DFT results

compound	case	functional	remark	result
reaction Ru(chd)(CO)3* + O* → Ru(cyclo[CH2CHCHCHCHCH])(CO)3* + OH* on Ru(10-15)	chd: 1,3-cyclohexadiene	harmonic transition-state theory on r2SCAN+rVV10//rev-vdW-DF2	the same calculation in rev-vdW-DF2 missed its lab check on barriers; the barrier may be far too high, as the path may not begin at the reactant's lowest pose	base-10 logarithm of the per-site forward rate constant in s⁻¹ at 200 °C and unit coverages -1.1; base-10 logarithm of the per-site forward rate constant in s⁻¹ at 300 °C and unit coverages 1.4; base-10 logarithm of the per-site forward rate constant in s⁻¹ at 400 °C and unit coverages 3.2; log10 kb (s⁻¹ per site, unit coverages) at 300 °C -8.6
Pca2₁ HfO2 with Gd on 12.5% and Nb on 12.5% of the cation sites	zero stress, one Hf24Gd4Nb4O64 special quasirandom structure (SQS)	PBEsol	not checked against measurements	a-axis lattice parameter 5.255 angstrom; unit-cell edge b 5.051 angstrom; c-axis lattice parameter 5.076 angstrom